* h-BN in P6_3/mmc, #194, C-C pair (C_N–C_N), at the measured lattice, charge -1, spin 1/2, about C2v symmetry, nucleus: B with 2 N at 1.45 to 1.46 Å and 1 C at 1.48 Å, 1.48 Å from the atom with the most spin, mean of 2 alike: r²SCAN on HSE06 geometries (remark: in a test radical the isotropic part was over 25% off the all-electron value) isotropic ¹¹B hyperfine coupling a -10.6 MHz, axial ¹¹B hyperfine coupling b (A∥ = a + 2b) -1.72 MHz